Task: estimate the HSE06@PBE result for the (1 0 0) surface of AuRbO2 (Cmcm) (film 4.7 angstroms in thickness).
Answer: computed band gap 3.42 eV

Q: What does DFT (PBEsol) give for NiVSi (F-43m)?
A: The computed band gap is 0.00 eV.